DFT results

r²SCAN gives monoclinic LaIrPdSn$_2$ (P2$_1$/m, no. 11) a calculated E$_{gap}$ of 0.0 eV.

HSE06 gives orthorhombic K$_2$Zn$_5$As$_4$ (Cmcm, no. 63) a calculated E$_{gap}$ of 1.1 eV.

HSE06 gives monoclinic MgNi$_2$O$_4$ (Cm, no. 8) a calculated E$_{gap}$ of 1.2 eV.

HSE06 predicts that monoclinic Tl$_2$U$_2$SnTe$_6$ (C2/m, no. 12) has a calculated E$_{gap}$ of 1.1 eV.